Simulation summary

| Compound | Case | Theory | Remark | Quadrupole coupling C_Q of ¹⁷O [MHz] | Field-gradient asymmetry η |
|---|---|---|---|---|---|
| InGaZnO<sub>4</sub> in a low-density amorphous state at 4.75 g/cm³ | O atom (bonded to 2 In and 1 Zn at 1.93 to 2.27 Å), defect-free, melt-quenched sample 1 | DFT (r2SCAN) | such values missed their lab check; a learned potential made the glass | -5.01 | 0.82 |